Computed values

According to r²SCAN ΔSCF on HSE06 geometries, an O atom (bonded to 1 O at 1.45 Å, 1 Ga at 1.97 Å and 1 In at 2.23 Å; 3.3 Å from the defect's centre; 3.2 Å into the amorphous InGa3Zn2O8 from the interface) at a Ga vacancy with added H (charge 0; 1.5 Å into the amorphous InGa3Zn2O8 from the interface) in a stack of amorphous Al2O3 on amorphous InGa3Zn2O8 (remark: atoms' shifts narrowly missed their lab check; one small model of the interface; includes a wider rearrangement of the stack; atoms move off their sites; a final state kept from drawing electrons into an empty level) has an E_B(O 1s, with defect) − E_B(O 1s, same atom without defect) of 2.12 eV.

According to PBEsol ΔSCF on r²SCAN geometries, an O atom occupying a P lattice site adjacent to a Si atom occupying an In lattice site in zinc-blende InP (charge +2, atom: O with 1 Si at 1.63 Å and 1 In at 2.26 Å, part of the defect) (remark: such values missed their lab check; one k-point can split like atoms by about 0.3 eV) has an O 1s core-level shift with respect to O_P in the +1 charge state of 0.16 eV.